{"compound": "TaVCSi", "space_group": "R3m", "system": "at 10 GPa", "method": "GGA-PBEsol", "electronic density of states near the Fermi level (within about 0.2 eV) [states/eV per atom]": 0.887, "average v_F [10⁵ m/s]": 3.488}
{"compound": "AuCuFe2Sb2", "space_group": "P-4m2", "method": "GGA-PBE", "electronic density of states near the Fermi level (within about 0.2 eV) [states/eV per atom]": 0.825, "spin polarisation near the Fermi level [%]": -49.11, "largest atomic spin magnetic moment [μB]": 2.235}
{"compound": "Sn2SbVO6", "space_group": "Pmm2", "method": "DFT-LDA", "electronic density of states near the Fermi level (within about 0.2 eV) [states/eV per atom]": 0.286, "spin polarisation near the Fermi level [%]": 56.67, "largest atomic spin magnetic moment [μB]": 0.626}
{"compound": "Co3Pd3In2Bi2", "space_group": "Pmm2", "system": "constrained to the Co3Ag3In2Bi2 lattice", "method": "GGA-PBEsol", "electronic density of states near the Fermi level (within about 0.2 eV) [states/eV per atom]": 0.889, "spin polarisation near the Fermi level [%]": -29.39, "largest atomic spin magnetic moment [μB]": 1.447}
{"compound": "Co2Cu3", "space_group": "R-3m", "system": "-3% biaxial strain in the (0001) plane", "method": "GGA-PBEsol", "electronic density of states near the Fermi level (within about 0.2 eV) [states/eV per atom]": 0.845, "spin polarisation near the Fermi level [%]": -55.93, "largest atomic spin magnetic moment [μB]": 1.466, "average in-plane stress (tensile positive) [GPa]": -14.98}
{"compound": "Mn6GaSnC2", "space_group": "P4/mmm", "method": "GGA-PBEsol", "electronic density of states near the Fermi level (within about 0.2 eV) [states/eV per atom]": 0.768, "spin polarisation near the Fermi level [%]": -42.01, "largest atomic spin magnetic moment [μB]": 1.229}
{"compound": "SnSi3C2Ge2", "space_group": "Cmm2", "system": "at 2.5 GPa", "method": "PW91", "electronic density of states near the Fermi level (within about 0.2 eV) [states/eV per atom]": 0.198}
{"compound": "WGeSi", "space_group": "Cmcm", "system": "-1% biaxial strain in the (010) plane", "method": "r2SCAN meta-GGA", "remark": "doubtful", "electronic density of states near the Fermi level (within about 0.2 eV) [states/eV per atom]": 0.116}
{"compound": "Pt2Bi", "space_group": "P4/nmm", "system": "-0.5% biaxial strain parallel to (100)", "method": "GGA-PBE", "electronic density of states near the Fermi level (within about 0.2 eV) [states/eV per atom]": 0.498, "E_strain [meV per atom]": 0.126, "average in-plane stress (tensile positive) [GPa]": -0.234}
{"compound": "CoPtAl2", "space_group": "P4/mmm", "method": "RPBE", "electronic density of states near the Fermi level (within about 0.2 eV) [states/eV per atom]": 0.311, "average v_F [10⁵ m/s]": 6.491, "spin polarisation near the Fermi level [%]": 23.82, "largest atomic spin magnetic moment [μB]": 0.775}
{"compound": "Ni6Al2BiSb", "space_group": "Pmm2", "system": "constrained to the Ni6In2BiSb lattice", "method": "r2SCAN meta-GGA", "electronic density of states near the Fermi level (within about 0.2 eV) [states/eV per atom]": 0.594}
{"compound": "K2NF", "space_group": "P-6m2", "system": "at 5 GPa", "method": "r2SCAN meta-GGA", "electronic density of states near the Fermi level (within about 0.2 eV) [states/eV per atom]": 0.641}
{"compound": "MgCu2PbTe4", "space_group": "I-4", "method": "GGA-PBEsol", "electronic density of states near the Fermi level (within about 0.2 eV) [states/eV per atom]": 0.428}
{"compound": "ZrNbMo2Si4", "space_group": "Pmmm", "method": "DFT-LDA", "electronic density of states near the Fermi level (within about 0.2 eV) [states/eV per atom]": 0.580}
{"compound": "V2NPO", "space_group": "P2/m", "method": "r2SCAN meta-GGA", "electronic density of states near the Fermi level (within about 0.2 eV) [states/eV per atom]": 0.754}
{"compound": "iridium", "space_group": "Fd-3m", "method": "PW91", "electronic density of states near the Fermi level (within about 0.2 eV) [states/eV per atom]": 1.787}
{"compound": "HfTi3Si4", "space_group": "Pmmm", "method": "GGA-PBE", "remark": "doubtful: the k-mesh, or the interpolation on it, may be too coarse", "electronic density of states near the Fermi level (within about 0.2 eV) [states/eV per atom]": 0.555}
{"compound": "CdGeN2", "space_group": "P3m1", "system": "+2% biaxial strain in the (0001) plane", "method": "GGA-PBE", "electronic density of states near the Fermi level (within about 0.2 eV) [states/eV per atom]": 0.158, "average v_F [10⁵ m/s]": 1.763, "E_strain [meV per atom]": 6.303, "average in-plane stress (tensile positive) [GPa]": 3.782}
{"compound": "NbW", "space_group": "Cmmm", "method": "GGA-PBEsol", "electronic density of states near the Fermi level (within about 0.2 eV) [states/eV per atom]": 0.625}
{"compound": "In5N4As", "space_group": "Imm2", "method": "GGA-PBE", "electronic density of states near the Fermi level (within about 0.2 eV) [states/eV per atom]": 0.098, "shear modulus (VRH average) [GPa]": 40.69, "Young's modulus (Voigt–Reuss–Hill average) [GPa]": 107.3}
{"compound": "TmNiBi", "space_group": "F-43m", "method": "r2SCAN meta-GGA", "electronic density of states near the Fermi level (within about 0.2 eV) [states/eV per atom]": 2.950, "average v_F [10⁵ m/s]": 0.545, "spin polarisation near the Fermi level [%]": -92.45, "largest atomic spin magnetic moment [μB]": 1.616}
{"compound": "TiTaRuCu", "space_group": "F-43m", "method": "GGA-PBE", "electronic density of states near the Fermi level (within about 0.2 eV) [states/eV per atom]": 0.810, "average v_F [10⁵ m/s]": 2.642}
{"compound": "PtNi3SiGe3", "space_group": "Pm", "system": "-0.8% biaxial strain parallel to (001)", "method": "GGA-PBE", "electronic density of states near the Fermi level (within about 0.2 eV) [states/eV per atom]": 0.322}
{"compound": "WHfO4", "space_group": "Cmmm", "system": "constrained to the WTiO4 lattice", "method": "r2SCAN meta-GGA", "electronic density of states near the Fermi level (within about 0.2 eV) [states/eV per atom]": 0.550}
{"compound": "WMoGe2Si2", "space_group": "Amm2", "system": "+1% biaxial strain in the (001) plane", "method": "r2SCAN meta-GGA", "remark": "doubtful", "electronic density of states near the Fermi level (within about 0.2 eV) [states/eV per atom]": 0.092}
{"compound": "Co2Ti2SiGe", "space_group": "P-6m2", "method": "DFT-LDA", "electronic density of states near the Fermi level (within about 0.2 eV) [states/eV per atom]": 1.290, "spin polarisation near the Fermi level [%]": -45.68, "largest atomic spin magnetic moment [μB]": 0.907}
{"compound": "NbCr2Si6", "space_group": "C222", "system": "-1% biaxial strain parallel to (001)", "method": "GGA-PBE", "electronic density of states near the Fermi level (within about 0.2 eV) [states/eV per atom]": 0.457, "E_strain [meV per atom]": 3.464, "average in-plane stress (tensile positive) [GPa]": -4.095}
{"compound": "CuCdInO3", "space_group": "P3m1", "system": "at 20 GPa", "method": "PBEsol+D3", "electronic density of states near the Fermi level (within about 0.2 eV) [states/eV per atom]": 0.294}
{"compound": "yttrium diboride", "space_group": "P6/mmm", "system": "constrained to the ScB2 lattice", "method": "DFT-LDA", "electronic density of states near the Fermi level (within about 0.2 eV) [states/eV per atom]": 0.408, "average v_F [10⁵ m/s]": 5.255}
{"compound": "SrCdSn2", "space_group": "Amm2", "method": "GGA-PBEsol", "electronic density of states near the Fermi level (within about 0.2 eV) [states/eV per atom]": 0.379, "average v_F [10⁵ m/s]": 7.033}
{"compound": "Sr2TiMnO6", "space_group": "P4/mmm", "method": "LAK", "remark": "not the ground state; doubtful", "electronic density of states near the Fermi level (within about 0.2 eV) [states/eV per atom]": 0.022, "spin polarisation near the Fermi level [%]": -29.31}
{"compound": "Nb2SSe3", "space_group": "P3m1", "method": "r2SCAN+rVV10", "electronic density of states near the Fermi level (within about 0.2 eV) [states/eV per atom]": 0.874}